DFT results

Ga5CuHf [P4/mmm] was studied in r2SCAN, where its plasma frequency equals 6.34 eV, its rms Fermi velocity equals 9.67 ×10⁵ m/s, its resistivity times mean free path equals 12.4 ×10⁻¹⁶ Ω m², its lowest plasma frequency equals 5.89 eV, its highest plasma frequency equals 6.56 eV and its resistivity times mean free path along best axis equals 12.2 ×10⁻¹⁶ Ω m².
Within r2SCAN, Dy5S7 [C2/m] is found to have a plasma frequency of 2.21 eV, a rms Fermi velocity of 6.20 ×10⁵ m/s, a resistivity times mean free path of 63.9 ×10⁻¹⁶ Ω m², a lowest plasma frequency of 0.97 eV, a highest plasma frequency of 3.36 eV and a resistivity times mean free path along best axis of 28.4 ×10⁻¹⁶ Ω m².